compound	space group	case	method	remark	result
ZnRh2Co	I-4m2	-	DFT-r2SCAN	-	formation energy -0.1 eV atom⁻¹
GaCa3N	Pm-3m	compare: mixture	DFT-PBEsol	-	electronic band gap from the PBE functional revised for solids (PBEsol) 0.00 eV
BiPd5CsS2	P4/mmm	-	r2SCAN+rVV10, from the Fermi surface	-	directionally averaged Drude plasma energy 3.68 eV
BaGeN2	Cmce	-	an optimally tuned hybrid (PBE-based)	-	tuned short-range exact-exchange mixing parameter 17.8 %; quadratic spread of the Wannier function used to tune the functional 2.02 Å²
ReB2C	C2/m	-	DFT-r2SCAN	the magnetic order is undecided	highest magnetic moment on any atom 1.14 μ_B; volume magnetization μ0M 0.18 T; modulus of the electron spin polarization P(EF) 27 %; ferromagnetic stabilization energy relative to the lowest competing magnetic order 3 meV per magnetic atom
Sn2I3Br	R-3m	-	r2SCAN+rVV10 with independent particles and r2SCAN+rVV10's gap, where absorption reaches 1 per μm	-	photon energy at which the absorption coefficient reaches 1 μm⁻¹ 2.37 eV
Hf3AlB4	P-6m2	-	DFT-r2SCAN	-	net magnetization 0.0 Bohr magnetons per atom
Ni3Sr2NaN3	Pmmm	-	r2SCAN+rVV10	-	maximum directional plasma frequency ωp,max 8.13 eV; difference between the maximum and minimum plasma frequencies 7.12 eV
Au2Lu	I4/mmm	-	DFT-r2SCAN	-	intrinsic (phonon-limited) resistivity along the easy transport direction at 300 K 7.20 μΩ cm
PbSn(CN2)2	Pmc21	-	r2SCAN+rVV10	or more	mh* along the heaviest direction 50 m₀
MnBaSbF	P4/nmm	-	r2SCAN+rVV10	-	formation energy -2.1 eV atom⁻¹
CsGaO2	Cmmm	-	DFT-r2SCAN	-	electronic dielectric constant 2.83; lowest zone-center optical phonon frequency -64 1/cm; highest zone-centre vibrational frequency including the LO shift 872 1/cm